First-principles data

Y5Pt3 [P6_3/mcm]
functional: r2SCAN meta-GGA
atomic volume: 24 Å^3/atom

Cs2NaCrCl6 [Fm-3m]
functional: r²SCAN+U+rVV10
maximum magnetic moment on an individual atom: 2.74 μB
volume magnetization μ0M: 0.00 T
magnetic energy difference ΔE = E_other − EFM (lowest-energy other order): -1 meV per magnetic atom

FeCo2H2 [P6_3/mmc]
functional: DFT (PBE)
mass per unit volume: 7.93 g/cc
formation energy with respect to competing phases: 31 meV per atom
cohesive energy of the solid: 3.89 eV atom⁻¹
density of states at the Fermi level: 0.56 per eV per atom

Ta4FeP [P4/mcc], ISPIN = 1
functional: r2SCAN meta-GGA
shear modulus μ: 112 GPa
Young's modulus of elasticity: 289 GPa

LaOs2Si2B [P4/mmm]
functional: r2SCAN meta-GGA
bulk modulus K: 188 GPa

KMgBr3 [R3m]
functional: r2SCAN meta-GGA
mass per unit volume: 3.00 g/cc

MoIBr2 [Cmcm]
functional: r²SCAN+U
formation enthalpy: -0.7 eV atom⁻¹

ScCr2 [I4_122]
functional: r2SCAN meta-GGA
bulk modulus K: 69 GPa